Computed values

With r2SCAN-D4/SMD//B3LYP-D4, we obtain for combined attack by HF(aq) and H3O⁺(aq) on the SiON model cluster Si(NHSiH3)2(OH)-OSiH3 with rupture of the Si–O bond (3 further explicit waters, etchant at 1 mol/L, its parts already together, associative path) (remark: this method missed its lab check) a Gibbs free energy of the reactant complex relative to the separated reactants at 25 °C of 15.5 kJ mol⁻¹, a G(TS1) − G(separated reactants) for Si–F bond formation with H transfer at 25 °C of 31.0 kJ mol⁻¹, a G(first intermediate, adduct) − G(separated reactants) at 25 °C of -15.8 kJ mol⁻¹, a TS2 free energy referenced to the free reactants (H-transfer step, T = 25 °C) of -2.0 kJ mol⁻¹, a ΔG of the second intermediate vs. separated reactants (adduct, 25 °C) of -27.6 kJ mol⁻¹ and a free-energy change at 25 °C on going from the isolated reactants to the third transition state (formation of the Si-O bond) of -1.6 kJ mol⁻¹.

With PBE0-D3(BJ)//ωB97X-D3(BJ), we obtain for gaseous SbEt (name: ethylantimony) (remark: not checked against measurements) a vertical IP of 7.92 eV, an IE_ad of 7.84 eV, a vertical electron affinity of 0.95 eV, an adiabatic EA of 1.01 eV and an anion VDE of 1.00 eV.

Calculations on Ta on Si's site in β-Si3N4 (P63/m) (net spin 1 μB at charge -2 and 0 μB at charge -3) with DD-r2SCAN yield a (3−/2−) CTL above the VBM of 6.08 eV and a (3−/2−) CTL below the CBM of 0.87 eV.

Calculations on Ag(C2H3N3)(H2O)2⁺ (aq) (distorted T-shaped, singlet, ligand bound by 1 ring N, protonated at ring N; ligand, in any protonation state: 1,2,4-triazole) with ωB97M-V/SMD//B3LYP-D4 with no outer waters yield an IAO-derived charge on the silver atom of 0.73 e, an intrinsic atomic orbital charge on the 1,2,4-triazole ligand of 0.15 e, a mean net charge per inner-sphere water molecule in the intrinsic atomic orbital basis of 0.06 e and a max q_IAO(H) of 0.434 e.

With LAK on r2SCAN geometries, we obtain for an O atom (of a hydroxyl; neighbours Zn at 2.02 Å (which has 4 O), Ga at 2.16 Å (5 O), In at 2.32 Å (6 O); H at 0.991 Å; 0.99 Å from the defect) at interstitial H (charge +1; as a hydroxyl; nearest metals Zn at 2.4 Å, Zn at 2.5 Å, In at 2.6 Å, Ga at 2.9 Å and In at 3.0 Å) in amorphous InGaZnO4 quenched at 3 K/ps (remark: such values missed their lab check; a learned potential made the glass; includes a lasting rearrangement of the glass) a ¹⁷O C_Q of -4.70 MHz and an EFG tensor asymmetry of 0.65.

Calculations on single Al atom on freestanding monolayer 1H-MoTe2 with a V_Mo defect with rev-vdW-DF2 on r2SCAN+rVV10 geometries (remark: the same calculation in r2SCAN+rVV10 missed its lab check) yield a −ΔE_ads at the most stable site, relative to the free atom of 4.93 eV and an energy at the most stable site relative to an adatom on the pristine sheet of -3.60 eV.

Calculations on a free-standing wire, 1.66 nm across and running along [100], of cubic NiSi2 (nickel disilicide) (Fm-3m) (90 atoms per repeat, as Ni30Si60, 300 K, current along the wire) with PBEsol on rescaled r2SCAN geometries (remark: not checked against measurements; the k-mesh may miscount a channel) yield a Sharvin conductance of 10.4 G₀, a ballistic conductance per unit area of 0.370 ×10¹⁵ S/m², a ballistic conductance per unit area relative to bulk of 0.669 and an electrical conductivity normalized to the bulk value for the same constant relaxation time of 0.300.

With CCSD(T)//ωB97X-D3(BJ), we obtain for gaseous SiCl3 (name: silicon trichloride) (remark: not checked against measurements) a vertical IP of 9.12 eV, a vertical electron affinity of 1.91 eV and an anion VDE of 3.78 eV.

With PBEsol on r2SCAN geometries, we obtain for Ru migration by the interstitial mechanism in Zr (P63/mmc) (remark: the same calculation in r2SCAN missed its lab check) an E_saddle,max − E_sub of 0.90 eV.

With r²SCAN, we obtain for an O atom (bonded to 1 In and 3 Zn; 3.07 Å from the defect) at an O vacancy holding one H (charge -1; as H on metal; the missing O was bonded to 3 In and 1 Zn; nearest metals In at 2.2 Å, In at 2.2 Å, Zn at 2.3 Å, In at 2.3 Å and Ga at 3.2 Å) in amorphous oxide with a metal composition of In:Ga:Zn = 4:2:3 (remark: such values missed their lab check; a learned potential made the glass; it may ionize in a larger cell; metals trap two of the electrons, and in HSE06 such forms are almost never as stable as charge +1; the sign means little, as η is near 1) a ¹⁷O C_Q of 3.10 MHz and an EFG tensor asymmetry of 0.96.

With transition-state theory on rev-vdW-DF2//r2SCAN+rVV10, we obtain for HfCl4 adsorbed on a full inhibitor layer of (dimethylamino)trimethylsilane (bound by SiMe3(NMe2) → SiC3H9* + C2H6N*; 1.3 per nm²), less one molecule per cell, on clean C54-TiSi2(001) surface (1.57 nm² cell) (remark: not checked against measurements; its electronic state is in doubt; the slab has a lower form; with estimated vibrations) an Arrhenius activation energy of molecular desorption at 250 °C of 3.47 eV, a decadic logarithm of the molecular desorption rate constant in s⁻¹ at 150 °C of -23.7, a decadic logarithm of the molecular desorption rate constant in s⁻¹ at 250 °C of -15.8 and a decadic logarithm of the molecular desorption rate constant in s⁻¹ at 350 °C of -10.5.

Calculations on gaseous 4-NCC6H4NH2 (name: 4-aminobenzonitrile) with ωB97M-V//ωB97X-D3(BJ) (remark: not checked against measurements; more diffuse functions might bind the anion more; the ion is at best metastable) yield an anion VDE of 0.17 eV.